First-principles data

Formula, Space group, Case, experiment, Functional, Remark, Result
MgLa3, -, "(111)-oriented film, about 9 Å thick, with Pt for the outermost La", -, DFT (LDA), -, vacuum work function 4.26 eV
LiZrSiAs, "P4/nmm, no. 129", "(100) face, 5.4 Å film", -, DFT (LDA), -, N(E) within ~0.2 eV of EF 0.543 states/eV per atom
ordered Hf0.5Zr0.5O2, "P21/m, no. 11", "(010) face, 7.1 Å film", -, SevenNet-l3i5 (machine-learned potential), -, γ_surf 0.88 J/m²
Ge5SiN8, I-4, "neutral N vacancy (next to 3 Ge), 28-atom cell, from the pure elements", -, PET-OMat-S+D3(BJ) (machine-learned potential), -, ΔEf 2.39 eV
HfZn2Ge, P4/mmm, "neutral Ge vacancy, 32-atom cell, from the pure elements", -, DFT-PBEsol, doubtful, ΔEf 1.13 eV
SnTiSe4, "C2/m, no. 12", "two-dimensional (2D) nanosheet, 1 layer", -, DFT (LDA), -, N(E) within ~0.2 eV of EF 0.206 states/eV per atom
β-Si3N4, P63/m, "(0001) surface, 5.9 Å film", Si3N4 (amorphous): electron affinity = 2.1 eV, PBE+D3(BJ), -, CBM depth below vacuum 3.82 eV
AlNiAg, "I4mm, no. 107", "(110) face, 4.2 Å film", -, optB88-vdW, -, vacuum work function 4.34 eV
TaNbC2, P-6m2, "(11-20) surface, 4.5 Å film", -, RPBE, -, calculated bandgap 0.00 eV
ordered Si0.25Ge0.75, "P-4m2, no. 115", -, -, DFT (LDA), -, Debye temperature from elastic constants 415.2 K
B2CTe, "P3m1, no. 156", "two-dimensional (2D) nanosheet, 2 layers", -, rev-vdW-DF2, doubtful, cleavage energy Ecl 0.56 J/m²
InGaS3, Cm, -, -, PET-OMAD-S (machine-learned potential), -, cell volume per atom 21.0 Å3/atom
TaNO, "C2/m, no. 12", "(001) face, 6.4 Å film", -, DFT-PBE, -, CBM depth below vacuum 4.07 eV
NaS, "P31m, no. 157", "neutral sodium self-interstitial, 36-atom cell, S-rich", -, MACE-MPA-0 (machine-learned potential), -, ΔEf 1.31 eV
AlCoAg, "I4mm, no. 107", "(100) face, 4.3 Å film", -, PET-OMat-S (machine-learned potential), -, γ_surf 1.49 J/m²
body-centered cubic W, -, "neutral hydrogen interstitial, 32-atom cell", -, revTPSS, -, N(E) within ~0.4 eV of EF 0.466 states/eV per atom
HfSSe, "Cm, no. 8", -, -, DFT-r2SCAN, -, "calculated direct gap Eg,dir 1.052 eV"
PtNi3Al4, C2/m, "Pb substituting for Pt, 1 in 4", -, DFT-PBE, doubtful: it includes the strain energy of another functional's geometry, ΔE_sub 4.76 eV
Ag3Ca3P2As, "P-62m, no. 189", "(10-10) face, 12.1 Å film", -, PET-MAD-S 1.6 (machine-learned potential), -, γ_surf 1.05 J/m²
FeCo, "Cmmm, no. 65", -, "FeCo (Pm-3m): ordered moment = 2.9 μB (for Fe, ordered alloy, neutron diffraction and magnetometer)", DFT-PBE, -, N(E) within ~0.2 eV of EF 0.856 states/eV per atom; Fermi velocity averaged over the Fermi surface 3.619 10⁵ m/s; spin polarization near the Fermi level -65.42 %; largest local magnetic moment (spin contribution) 2.589 Bohr magnetons
ordered BiSbSe1.5Te1.5, "C2/m, no. 12", "two-dimensional (2D) nanosheet, 1 layer", -, HSE06@PBE, -, "calculated direct gap Eg,dir 1.349 eV"
PdCuFe2N, "P4/mmm, no. 123", -, -, WC, doubtful: it includes the strain energy of another functional's geometry, mixing energy relative to Cu3PdN and Fe3PdN in the Pm-3m structure 25.46 meV atom⁻¹
Heusler MnRh2Ge, Fm-3m, "(110) surface, 8.5 Å film", -, DFT-r2SCAN, doubtful: it includes the strain energy of another functional's geometry, γ_surf 1.53 J/m²
1T-PtSe2, -, under -1.5% of biaxial strain in the (0001) plane, -, r2SCAN+rVV10, -, N(E) within ~0.4 eV of EF 0.218 states/eV per atom